[PET-MAD-S 1.6+D3(BJ) (machine-learned potential)] AgBa2P (R3m): formation enthalpy = -0.78 eV/atom
[GGA-PBEsol] AlIn2P3 (Cm): wavenumber of the lowest-lying optical phonon at the Brillouin zone centre (negative if imaginary) = 34.97 cm^-1
[HSE] Rb4Na2AsP (P-6m2): wavenumber of the lowest-lying optical phonon at the Brillouin zone centre (negative if imaginary) = 47.32 cm^-1
[PET-MAD-S 1.6 (machine-learned potential)] Ga3Al3P4Bi2 (Pmm2): G_VRH = 37.71 GPa, Young's modulus E in the Hill approximation = 94.73 GPa, νH = 0.256, speed of sound (longitudinal, polycrystalline) = 4.861 km s⁻¹, aggregate shear-wave velocity VS = 2.784 km s⁻¹, θD^el = 320.8 K